First-principles data

Formula  Case  Functional  Remark  Gibbs free energy of activation ΔG‡ at 25 °C for the greatest climb from the reactants or any previously reached minimum [kJ mol⁻¹]
the aqueous cleavage of the Zr-O bond of Zr(OH)3-OZr(OH)3 (a cluster model of ZrO2) by NH2OH (by its O)  3 further explicit waters, etchant at 1 mol/L, an alternative to the lowest path found, a path on which the metal first binds the new group  r²SCAN-D4/SMD//B3LYP-D4  this method missed its lab check; the metal has fewer neighbors than in many solids, so may react far more easily than its film; the metal may hold too few waters; ωB97M-V's barriers on metals are below measured ones; forms with a further bridge, which can be much lower, were left out  65.3